DFT results

Within r²SCAN+rVV10, a 5-layer stack of InSe in AbbA BccB AbbA BccB CaaC stacking (site letters run upward through the stack, cations lowercase and anions uppercase) (remark: not checked against measurements) is found to have a site-averaged electrostatic potential difference φ_2 − φ_1 (layers indexed bottom to top) of 12.2 mV, an electron transfer into layer 2 from the underlying layer 1 of 0.22 ×10¹² cm⁻², a site-averaged electrostatic potential difference φ_3 − φ_2 (layers indexed bottom to top) of 4.0 mV, an electron transfer into layer 3 from the underlying layer 2 of -0.38 ×10¹² cm⁻², a site-averaged electrostatic potential difference φ_4 − φ_3 (layers indexed bottom to top) of -2.3 mV and an electron transfer into layer 4 from the underlying layer 3 of 0.34 ×10¹² cm⁻².